Simulation summary

PET-OMat-S (machine-learned potential) gives V₆CuAg₃ (Amm2) a transverse speed of sound in a polycrystal of 2.206 km/s and an elastic Debye temperature of 302.4 K.
PET-OMat-S (machine-learned potential) predicts that Pt₄TiPd₃Si₂Ge₂ (I4mm) has a transverse speed of sound in a polycrystal of 1.749 km/s and an elastic Debye temperature of 233.9 K.
SevenNet-0 (machine-learned potential) gives CuAg₃Bi₂O₈ (P1̄) a transverse speed of sound in a polycrystal of 2.042 km/s and an elastic Debye temperature of 289.3 K.
MACE-MPA-0 (machine-learned potential) predicts that HfTa₂Zr₃GaBi₂ (Amm2) has a transverse speed of sound in a polycrystal of 2.084 km/s and an elastic Debye temperature of 250.2 K.
SevenNet-0 (machine-learned potential) predicts that Ti₇AlO₁₂ (P1) has a transverse speed of sound in a polycrystal of 3.528 km/s and an elastic Debye temperature of 546.5 K.
DFT (PBEsol) predicts that Sc₂Fe₃Al (P6₃/mmc) has a transverse speed of sound in a polycrystal of 3.080 km/s and an elastic Debye temperature of 425.1 K.
vdW-DF2 predicts that Ga4Si2SeS (I-4) has a transverse speed of sound in a polycrystal of 2.793 km/s and an elastic Debye temperature of 315.1 K.
MACE-MPA-0 (machine-learned potential) predicts that Cr₉CoIr₂ (Immm) has a transverse speed of sound in a polycrystal of 3.025 km/s and an elastic Debye temperature of 435.4 K.
PET-OMat-S (machine-learned potential) predicts that CoNi₂RuCu₃ (Imm2) has a transverse speed of sound in a polycrystal of 2.669 km/s and an elastic Debye temperature of 391.9 K.
PET-OMat-S (machine-learned potential) gives Hf₄Co₂SnSb (P1̄) a transverse speed of sound in a polycrystal of 2.011 km/s and an elastic Debye temperature of 248.8 K.
PET-OMat-S (machine-learned potential) predicts that ordered Y₂Fe₂In₀.₅Ga₀.₅ (C2/m) has a transverse speed of sound in a polycrystal of 2.347 km/s and an elastic Debye temperature of 286.3 K.
PET-OMAD-S (machine-learned potential) gives ordered Zr₁.₅Ti₁.₅Sn (Pm) a transverse speed of sound in a polycrystal of 2.565 km/s and an elastic Debye temperature of 316.8 K.